- amorphous InGaZnO4, O atom (bonded to 1 Ga and 2 Zn; 3.50 Å from the defect) at interstitial H (charge +1; as a hydroxyl; nearest metals Ga at 2.5 Å, Zn at 2.5 Å, Zn at 2.7 Å, Ga at 2.8 Å and Ga at 3.0 Å): HSE06 on r2SCAN geometries (remark: such values missed their lab check; a learned potential made the glass; includes a lasting rearrangement of the glass) quadrupole coupling C_Q of ¹⁷O -3.07 MHz
- w-AlN with 12.5% of the cation sites occupied by Mg and 12.5% by Zr (dopants in every other c-plane only), stress-free, Al36Mg6Zr6N48 cell, single domain: HSE06 (remark: not checked against measurements) elastic constant C11 326 GPa, elastic constant C12 135 GPa, elastic constant C13 117 GPa, elastic constant C33 283 GPa, elastic constant C44 97 GPa
- the reaction CH2CHCH* + O* → CH2CHC* + OH* on Ir(111): rev-vdW-DF2 (remark: not checked against measurements) reaction energy (each species adsorbed separately) 0.06 eV
- the aqueous cleavage of the Si-O bond of Si(NH2)3-OSiH3 (a cluster model of silicon oxynitride) by OH⁻, 3 further explicit waters, etchant at 1 mol/L, associative path: DLPNO-CCSD(T)/CBS//B3LYP-D4 plus ωB97M-V/SMD solvation (remark: this method missed its lab check; the change with temperature is unreliable) log10 of the Eyring rate per bond in s⁻¹ (80 °C, 1 mol/L of etchant) 0.4
- the gas-phase ion-pair formation e⁻ + Si(OMe) → Si⁻ + OCH3⁺ (rearranged) + e⁻: r2SCAN-D4//ωB97X-D3(BJ) (remark: not checked against measurements) thermochemical threshold energy at 0 K 10.28 eV
- Mo((CH3)3CN)(N(CH3)2) adsorbed on Mo(321): r2SCAN+rVV10//rev-vdW-DF2 (remark: the same calculation in rev-vdW-DF2 missed its lab check; a ligand is bound by another atom than usual) formation energy (against Mo(s), CH4(g), NH3(g) and H2(g)) 1.90 eV
- otherwise H-terminated Si(110), reaction Si3H8(g) → Si2H5* + SiH3* (dissociative adsorption) at two bonded surface atoms (bare Si and bare Si), 1.25 nm² cell: transition-state theory on RPBE//r2SCAN+rVV10 (remark: r2SCAN+rVV10 missed its lab check on barriers; a lower path may exist) log10 of the rate of crossing the barrier in s⁻¹ (from the gas at 1 Torr, per free site, 400 °C) -5.4, log10 of the rate of crossing the barrier in s⁻¹ (from the gas at 1 Torr, per free site, 600 °C) -4.1, log10 of the rate of crossing the barrier in s⁻¹ (from the gas at 1 Torr, per free site, 800 °C) -3.2, log10 of the rate of crossing the barrier in s⁻¹ (from the gas at 1 Torr, per free site, 1000 °C) -2.6
- gas-phase reaction ZrCp2Cl2 + H2O → ZrCpCl2(OH) + CpH: transition-state theory on ωB97M(2)//PBE0-D3(BJ) (remark: not checked against measurements; the barrier from the reactants' complex may be much higher) log10 of the rate per molecule in s⁻¹ under 100 Pa of the co-reactant (200 °C) -8.9, log10 of the rate per molecule in s⁻¹ under 100 Pa of the co-reactant (300 °C) -6.9, log10 of the rate per molecule in s⁻¹ under 100 Pa of the co-reactant (400 °C) -5.4
- gas-phase reaction SeHPh → Se + C6H6: transition-state theory on PBE0-D3(BJ) (remark: not checked against measurements; the products need a change of spin) log10 of the high-pressure rate constant in s⁻¹ (200 °C) -8.6, log10 of the high-pressure rate constant in s⁻¹ (300 °C) -4.9, log10 of the high-pressure rate constant in s⁻¹ (400 °C) -2.2
- bimolecular gas-phase exchange PtCl2(CO)2 + SiH2Cl2 → PtHCl(CO)2 + SiHCl3: CCSD(T)//ωB97X-D3(BJ) (remark: not checked against measurements) reaction enthalpy at 298 K -70.9 kJ/mol
- isolated neutral Co–Br diatomic system, lowest electronic state found, head-on collision, by centre-of-mass energy: scalar-relativistic PBE0 (remark: not checked against measurements) distance of closest approach (at 1000 eV) 0.570 Å, distance of closest approach (at 3000 eV) 0.396 Å
- graphite(0001) surface, one impact of a neutral 14 eV Ar atom, incident at 45° from the normal, on a line that passes 1.26 Å from C at the top and 0.43 Å from C at the top, slab at 0 K, depths below the host's highest atom, negative above it: r2SCAN molecular dynamics (remark: one trajectory, not a mean) distance from the projectile to its nearest atom (at 46.8 fs) 2.29 Å, distance from the projectile to its nearest atom (at 59.1 fs) 2.57 Å, distance from the projectile to its nearest atom (at 71.3 fs) 2.85 Å, distance from the projectile to its nearest atom (at 83.3 fs) 3.16 Å, distance from the projectile to its nearest atom (at 95.3 fs) 3.40 Å, distance from the projectile to its nearest atom (at 107.3 fs) 3.61 Å
- β-gallium oxide, substitutional Li on the Ga site next to H in an interstitial position, in its lowest form at each charge: DD-r2SCAN (remark: not checked against measurements) relaxation volume (charge 0) 2.6 Å³
- amorphous TiO2 with 4.1 OH/nm², dimethylbis(methylcyclopentadienyl)hafnium adsorbed, 1.46 nm² cell: transition-state theory on r2SCAN+rVV10 (remark: not checked against measurements; one patch of a glass that a learned potential made) Arrhenius activation energy of molecular desorption (250 °C) 1.09 eV, log10 of the prefactor of molecular desorption in s⁻¹ (250 °C) 18.2, log10 of the rate constant of molecular desorption in s⁻¹ (150 °C) 5.1, log10 of the rate constant of molecular desorption in s⁻¹ (250 °C) 7.6, log10 of the rate constant of molecular desorption in s⁻¹ (350 °C) 9.3, log10 of the rate constant of molecular desorption in s⁻¹ (450 °C) 10.5
- Zn-doped tetragonal (P42/nmc) ZrO2 with Zn on 6.25% of cation sites and compensating vacancies on 3.12% of O sites, stress-free, one quasi-random Zr30Zn2O62 cell: HSE06 (remark: not checked against measurements) shortest edge of the pseudocubic cell 5.077 Å, middle edge of the pseudocubic cell 5.083 Å, longest edge of the pseudocubic cell 5.178 Å
- B/P co-doped amorphous silica (3 B and 2 P per 14 Si, Si28B6P4O75 supercell), one NH3 molecule: PBE0-D3(BJ) on r2SCAN+rVV10 geometries (remark: not checked against measurements; the glass is a bond-switching model; in some cells a lower path may be missing, or the barrier is only a lower bound for its path) barrier to permeation (highest point of the easiest path through the glass, relative to the free gas, median over 5 cells) 0.45 eV
- bare Ru(0001), reaction HfCp2Cl2 → Hf(C5H5)2Cl* + Cl* (HfCp2Cl2 = dichlorobis(cyclopentadienyl)hafnium) at a full inhibitor layer of butanethiol (bound by BuSH → C4H9S* + ½ H2; 5.7 per nm²), less one molecule per cell,, 1.57 nm² cell, gas at 10 Pa: transition-state theory on rev-vdW-DF2//r2SCAN+rVV10 (remark: not checked against measurements; a product has no bond to the surface, and might desorb; its electronic state is in doubt; the product can fall back, so it assumes a further step that takes 1 s; with estimated vibrations) log10 of the net rate per site in s⁻¹, ignoring competing reactions (150 °C) -26.0, log10 of the net rate per site in s⁻¹, ignoring competing reactions (250 °C) -21.5, log10 of the net rate per site in s⁻¹, ignoring competing reactions (350 °C) -18.6
- reaction Ir(acac)(CO)2* → Ir(CO)2* + acac* on Al/Ir-terminated IrAl(110), acac: acetylacetonate: rev-vdW-DF2 (remark: this method puts whole depositions too far uphill) reaction energy (each species adsorbed separately) -0.51 eV
- a-SiCN:H with 39 at.% H (modeled as Si36N22C28H54), reaction Si-C + NH3 → Si-NH2 + H-C of one molecule with one Si-C bond, at one 1.96 Å bond picked for a low transition state, with the attacked Si bonded to 1 N and 3 C, and the leaving C to 1 H and 3 Si at angles of 102°, 111° and 121° to the bond: rev-vdW-DF2 on r2SCAN+rVV10 geometries (remark: not checked against measurements; the glass is a bond-switching model) energy of the molecule beside the bond before it reacts (relative to the free gas and the empty glass) -0.32 eV
- a-Ta2O5, reaction Ta-O + NH3 → Ta-NH2 + H-O of one molecule with one Ta-O bond, at one 1.92 Å bond picked for a low product, with the attacked Ta bonded to 5 O, and the leaving O to 2 Ta at an angle of 153° to the bond: PBE0-D3(BJ) on r2SCAN+rVV10 geometries (remark: a learned potential made the glass; the attacked bond doesn't fully break) calculated gap of the cell at Γ (at the transition state) 4.32 eV, calculated gap of the cell at Γ (in the product) 5.47 eV
- ionizing collision of an electron with a free SnO molecule yielding Sn + O⁺ + 2e: r2SCAN-D4//ωB97X-D3(BJ) (remark: not checked against measurements; an atom's spin-orbit lowering may be too small) thermochemical threshold energy at 0 K 19.13 eV
- perovskite-type SrHfO3 with 1 Sr on the Hf sublattice and 1 vacancy on the O sublattice per 8 formula units, lowest arrangement found, stress-free, space group P1, pseudocubic axes a ≤ b ≤ c, single domain at 0 K and fixed strain: PBEsol (remark: the same calculation in r2SCAN+rVV10 missed its lab check) mean static permittivity 29.3, static permittivity along a 28.3, static permittivity along b 30.5, static permittivity along c 29.0
- amorphous In-Zn mixed oxide with a molar In-to-Zn ratio of 1:3, Zn atom (bonded to 3 O; to 4 O without the defect; 2.70 Å from the defect) at interstitial H (charge -1; as a hydroxyl; nearest metals Zn at 2.3 Å, Zn at 2.4 Å, In at 2.7 Å, Zn at 2.7 Å and Zn at 2.8 Å): LAK on r2SCAN geometries (remark: such values missed their lab check; a learned potential made the glass; it may ionize in a larger cell; metals trap two of the electrons, and in HSE06 such forms are almost never as stable as charge +1) quadrupole coupling C_Q of ⁶⁷Zn 23.5 MHz
- polar orthorhombic (Pca21) Hf0.5Zr0.5O2 with Ce on 6.25% of the cation sites, clamped to the polar phase's (001) plane at +2% biaxial strain, in its own lowest orientation, one quasi-random Hf15Zr15Ce2O64 cell: r2SCAN+rVV10 (remark: not checked against measurements) energy relative to the polar Pca21 film -12.0 meV per formula unit